Computed values

As measured, undoped MgTe (β, wurtzite, P63mc) has a band gap of 3.49 eV (direct). When an iron atom occupying a magnesium lattice site in wurtzite MgTe [P63mc] (1 of 24 replaced) is calculated with DFT (LDA) (remark: doubtful), the calculated widest band gap in the vicinity of the Fermi level is 0.901 eV.